Computed values

When magnesium cadmium zinc oxide (Mg2CdZnO4) in Amm2 is calculated with PBEsol (remark: doubtful: it includes the strain energy of another functional's geometry), the formation energy is -1.9 eV atom⁻¹.